Calculated properties

crystal & symmetry & system & theory & result & expt. \\
\hline
Ca₄ZnO₅ (calcium zinc oxide) & I4 & - & HSE & cell parameter a 7.407 angstrom; lattice parameter c 4.790 angstrom; ρ 3.863 g/cm³; average distance from each atom to its closest neighbor 2.247 angstrom & - \\
intermetallic Pd₃Au₂Al & Cmmm & - & r²SCAN & cell parameter a 4.169 angstrom; b lattice parameter 12.48 angstrom; lattice parameter c 7.174 angstrom; ρ 13.17 g/cm³; average distance from each atom to its closest neighbor 2.669 angstrom; min. Pd–1NN distance 2.614 angstrom & - \\
Cs₂MnF₆ (cesium manganese fluoride) & P3̄m1 & +1% (0001) biaxial strain & GGA-PBEsol & cell parameter a 6.121 angstrom; lattice parameter c 4.945 angstrom; ρ 4.499 g/cm³; average distance from each atom to its closest neighbor 2.107 angstrom; min. Cs–1NN distance 3.101 angstrom; distance from cesium to the furthest atom in its first coordination sphere 3.198 angstrom & unstrained Cs2MnF6 (K2PtCl6 type, Fm-3m): density 4.068 g/cm³ (X-ray density) \\
PbGe₁₄Si & P3m1 & - & r²SCAN & cell parameter a 4.042 angstrom; lattice parameter c 26.75 angstrom; ρ 5.495 g/cm³; average distance from each atom to its closest neighbor 2.463 angstrom; min. Pb–1NN distance 2.621 angstrom; distance from lead to the furthest atom in its first coordination sphere 2.732 angstrom & - \\